DFT results

Formula  Case  Theory  Remark  Principal ²⁷Al hyperfine value (smallest in size) [MHz]  Principal ²⁷Al hyperfine value (middle in size) [MHz]  Principal ²⁷Al hyperfine value (largest in size) [MHz]
alpha-alumina  Ni_i, charge +2, spin 1, about S6 symmetry, nucleus: Al with 6 O at 1.81 to 2.08 Å, 2.83 Å from the atom with the most spin, mean of 6 alike  HSE06 hybrid DFT  the isotropic part lacks core polarization  0.57  -1.69  -1.80